DFT results

## single gas-phase pair of neutral Co atoms, state: lowest found, energy reference: free atoms
scalar-relativistic ωB97M-V results
remark: not checked against measurements
interaction energy at a separation of 0.25 Å: 7821.8 eV
interaction energy at a separation of 0.3 Å: 5050.7 eV
interaction energy at a separation of 0.35 Å: 3441.0 eV
interaction energy at a separation of 0.4 Å: 2422.4 eV
interaction energy at a separation of 0.45 Å: 1659.1 eV
interaction energy at a separation of 0.5 Å: 1153.8 eV

## isolated neutral Si–Pb atom pair, state: lowest found, energy reference: free atoms
scalar-relativistic CCSD(T) results
remark: not checked against measurements; lacks spin-orbit coupling, which matters here
interaction energy at a separation of 1 Å: 139.1 eV
interaction energy at a separation of 1.1 Å: 89.16 eV
interaction energy at a separation of 1.2 Å: 58.07 eV
interaction energy at a separation of 1.3 Å: 38.07 eV
interaction energy at a separation of 1.4 Å: 24.84 eV
interaction energy at a separation of 1.5 Å: 15.90 eV